{"formula": "PtAl7F24", "sg": "No. 2", "xc": "r2SCAN0", "heat of formation [eV atom⁻¹]": -3.65}
{"formula": "InAsSe3", "sg": "No. 11", "xc": "r2SCAN+rVV10", "ρ [g/cm^3]": 5.77, "decomposition energy ΔE_d (compound minus competing phases) [meV atom⁻¹]": 0, "atomisation energy per atom [eV atom⁻¹]": 3.17}
{"formula": "stannous sulfate (100)", "sg": "No. 62", "xc": "r2SCAN", "remark": "about 1.5 eV less on a face of like energy; the crystal distorts in a learned potential", "semilocal ionisation potential IP = E_vac − E_V [eV]": 8.31, "electron affinity E_ea calculated with a semilocal XC functional [eV]": 3.60}
{"formula": "Ag3Ta4S8", "sg": "P63mc", "case": "element: Ag, temperature: 600, vacancies: 0", "xc": "PET-MAD, by classical dynamics", "log₁₀ D_tr of Ag in the defect-free crystal at 600 K (uMLIP-MD, value or upper bound) [cm²/s]": -4.81, "Ag diffusion activation energy E_a (defect-free crystal, universal MLIP MD) [eV]": 0.16}
{"formula": "V6CoSi", "sg": "No. 200", "xc": "r2SCAN", "ρ [g/cm^3]": 6.49, "decomposition energy ΔE_d (compound minus competing phases) [meV atom⁻¹]": 30, "atomisation energy per atom [eV atom⁻¹]": 4.98, "DOS at E_F [per eV per atom]": 1.28}
{"formula": "bismuth pyrotitanate", "sg": "No. 9", "case": "neutral Ti monovacancy (V_{Ti})", "xc": "r2SCAN", "change in net magnetic moment per vacancy [Bohr magnetons]": 0.00}
{"formula": "4H-Au", "sg": "P63/mmc", "xc": "r2SCAN", "bulk elastic modulus [GPa]": 154, "experimental value": "Au (fcc, Fm-3m): bulk modulus 180 GPa"}
{"formula": "barium aluminum niobate (10-13)", "sg": "No. 194", "xc": "r2SCAN", "surface energy σ [J m⁻²]": 1.30}